1. 3C-SiC (F-43m), La on Si's site, neutral, 1 unpaired electron, 1e20 defects/cm³, 300 K, relaxation-time approximation: PBEsol (partly with r2SCAN force constants) + T-matrix and Boltzmann transport (remark: the same calculation in r2SCAN missed its lab check; leaves out scattering by the defect's spin or reorientation; may not be converged in the phonon mesh; from a small supercell, whose images affect the defect strongly; sensitive to a small gap between the defect's levels) 50% accumulation frequency of the lattice thermal conductivity 7.7 THz, phonon MFP at 50% thermal conductivity accumulation 56 nm